DFT results

With r2SCAN, we obtain for ZnAl (space group P4/nmm) a magnetization M of 0.0 μB/atom. Calculations on RbNa2Bi (space group Fm-3m) with r2SCAN+rVV10 yield a magnetization M of 0.0 μB/atom. With r2SCAN+rVV10, we obtain for rhombohedral LiAsF6 (space group R-3) a magnetization M of 0.0 μB/atom. Calculations on tetragonal BiUO (space group P4/nmm) with r2SCAN yield a magnetization M of 0.0 μB/atom. Calculations on triclinic Rh(AsF6)F2 (space group P-1) with r2SCAN+rVV10 yield a magnetization M of 0.0 μB/atom. Calculations on orthorhombic LaMg2Pd (space group Cmcm) with r2SCAN yield a magnetization M of 0.0 μB/atom. With r2SCAN+rVV10, we obtain for tetragonal KRu2As2 (space group I4/mmm) a magnetization M of 0.0 μB/atom. With r2SCAN+rVV10, we obtain for orthorhombic SrThPt2 (space group Pmmn) a magnetization M of 0.0 μB/atom. With r2SCAN, we obtain for CsBi2F7 (space group C2/c) a magnetization M of 0.0 μB/atom. With r2SCAN, we obtain for tetragonal LaPt3B (space group P4mm) a magnetization M of 0.0 μB/atom. Calculations on monoclinic LuCCl (space group C2/m) with r2SCAN+rVV10 yield a magnetization M of 0.0 μB/atom. Calculations on orthorhombic SrAl2S4 (space group C222) with r2SCAN+rVV10 yield a magnetization M of 0.0 μB/atom. Calculations on cubic LiLa3 (space group Pm-3m) with PBE yield a magnetization M of 0.0 μB/atom. Calculations on monoclinic ZrTe3 (space group P21/m) with rev-vdW-DF2 yield a magnetization M of 0.0 μB/atom. Calculations on monoclinic LaAc2O3Br3 (space group C2/m) with r2SCAN yield a magnetization M of 0.0 μB/atom. Calculations on TiNbSe4 (space group Cm) with r2SCAN+rVV10 (remark: the magnetic order is undecided) yield a magnetization M of 0.2 μB/atom. Calculations on orthorhombic TbNiGe (space group Pnma) with r2SCAN (remark: 4f moments left out) yield a magnetization M of 0.0 μB/atom. Calculations on tetragonal Hf2MnInPb2 (space group P4/mmm) with r2SCAN (remark: the magnetic order is undecided) yield a magnetization M of 0.0 μB/atom. With r2SCAN, we obtain for tetragonal LaPt2Ge2 (space group I4/mmm) a magnetization M of 0.0 μB/atom. Calculations on monoclinic Mo3As4 (space group C2/m) with r2SCAN yield a magnetization M of 0.0 μB/atom. Calculations on orthorhombic SrAl2B2O7 (space group Cmcm) with r2SCAN yield a magnetization M of 0.0 μB/atom. Calculations on tetragonal Cu3VO4 (space group I-42m) with r2SCAN+U yield a magnetization M of 0.0 μB/atom. Calculations on monoclinic PdSe2 with r2SCAN+rVV10 yield a magnetization M of 0.0 μB/atom. Calculations on monoclinic ThZrIr2Sb2 (space group P21/m) with r2SCAN+D4 yield a magnetization M of 0.0 μB/atom. With r2SCAN, we obtain for orthorhombic ZrRhSi (space group Pnma) a magnetization M of 0.0 μB/atom. Calculations on monoclinic La2Ir2Al (space group C2/c) with r2SCAN yield a magnetization M of 0.0 μB/atom. With r2SCAN+rVV10, we obtain for InBr (space group Cmcm) a magnetization M of 0.0 μB/atom. With r2SCAN, we obtain for trigonal Na2SnTeO6 (space group P-31c) a magnetization M of 0.0 μB/atom. With r2SCAN, we obtain for hexagonal ThPd3 (space group P63/mmc) a magnetization M of 0.0 μB/atom. Calculations on trigonal Sr2IrI2 (space group P-3m1) with rev-vdW-DF2 (remark: the magnetic order is undecided) yield a magnetization M of 0.2 μB/atom. With r2SCAN, we obtain for tetragonal RuAl3 (space group P42/mnm) a magnetization M of 0.0 μB/atom. With r2SCAN, we obtain for rhombohedral KB2F7 (space group R-3) a magnetization M of 0.0 μB/atom.